Rb<sub>2</sub>Sb<sub>4</sub>O<sub>11</sub> [C2/m], (20-1) surface plane by DFT-r2SCAN -> ionization potential 6.22 eV